Simulation summary

crystal	symmetry	method	bulk modulus B0 [GPa]
CoNi2Sc4Zn	R-3m	r2SCAN meta-GGA	99
As3ScY2	P-3m1	r2SCAN meta-GGA	84
GaLaSi	P3m1	r2SCAN meta-GGA	74
CuIn2S2Se2	C2	r2SCAN+rVV10	39
C3Hf2Mo2	C2/m	r2SCAN meta-GGA	223
Fe4IrV	C2/m	r2SCAN meta-GGA	187
Co3Ir4Ru	P4/mmm	r2SCAN meta-GGA	285
Ca2Ni12As7	P-6	r2SCAN meta-GGA	143
AuO	C2/m	r2SCAN+rVV10	62
As2CaCr	R-3m	r2SCAN meta-GGA	71
La6CoGe2S14	P3	r2SCAN meta-GGA	63
Au2Zn2Zr	Cmcm	r2SCAN meta-GGA	133
Pt5Sc4Sr	P4/mmm	r2SCAN meta-GGA	120
Cu5GeSn	P4/mmm	r2SCAN meta-GGA	121
CdMg2S3	Fdd2	r2SCAN meta-GGA	60
AgAl2Y4Zn	R-3m	r2SCAN meta-GGA	68